Computed values

mono-H-terminated Si(111), one H per top-layer Si, etch step H2O2(g) → H2O (near the surface, with no covalent bond to it) + O (on its neighbour Si and the site's own Si), with the surface's Si-Si (the named bond) parted (the first reaction of H2O2 near the Si-Si back bond of (*Si)2Si(OH)2; once the site has reacted with 1 H2O), A = 1.15 nm² per surface cell by HSE06-D3(BJ)//r²SCAN+rVV10 with a ωB97M-V cluster correction (remark: not checked against measurements) -> pre-reaction adsorption energy, negative for a bound state -0.48 eV, energy of reaction, separated reactants to product -5.67 eV
amorphous Si3N4 with 4.3 NH2 and 4.3 NH per nm², etch step (*N)3Si(NH2) + H2O(g) → (*N)2Si(NH2)(OH) + *NH (H2O breaking the Si-N back bond), at the Si that starts bonded to N at 1.73, N at 1.73, N at 1.79 and N at 1.79 Å, whose 1.79 Å bond breaks, 1.16 nm² cell by r²SCAN+rVV10 (remark: not checked against measurements; one patch of a glass that a learned potential made; one site of one small amorphous model; the surface is metastable, as it has a lower form) -> pre-reaction adsorption energy (negative = favorable) -0.73 eV, reaction energy ΔE at the best site identified (product minus isolated reactants) -1.66 eV